Computed values

Crystal, Method, Remark, log10 of the high-pressure-limit rate constant (cm³ molecule⁻¹ s⁻¹) at 100 °C, log10 of the high-pressure-limit rate constant (cm³ molecule⁻¹ s⁻¹) at 200 °C, log10 of the high-pressure-limit rate constant (cm³ molecule⁻¹ s⁻¹) at 300 °C, log10 of the high-pressure-limit rate constant (cm³ molecule⁻¹ s⁻¹) at 400 °C
gas-phase conversion of TaBr5 to TaBr4Cl via protonolysis by HCl with release of HBr, transition-state theory with Eckart tunneling on r2SCAN-D4//ωB97X-D3(BJ), the same calculation in ωB97M-V missed its lab check on rates, -14.2, -13.9, -13.8, -13.6
gas-phase conversion of SiH(CH3)3 to SiH(CH3)2(OCHO) via protonolysis by HCOOH with release of CH4, transition-state theory with Eckart tunneling on PW6B95-D3(BJ)//ωB97X-D3(BJ), the same calculation in ωB97M-V missed its lab check on rates, -36.5, -32.0, -29.0, -26.8